DFT results

Task: estimate the DFT-PBE result for RuCo2Ni2Si10 (#166).
Answer: enthalpy of formation -0.40 eV/atom

Task: estimate the DFT-PBEsol result for Hf2GeSiO8 (C2/m).
Answer: enthalpy of formation -2.85 eV/atom

Task: estimate the PET-OMat-S (machine-learned potential) result for In2GaPAs2 (#44).
Answer: enthalpy of formation -0.26 eV/atom

Q: What does DFT-PBE give for CoPdNi2Ge4 (Pm) (remark: doubtful: it includes the strain energy of another functional's geometry)?
A: The enthalpy of formation is -0.30 eV/atom.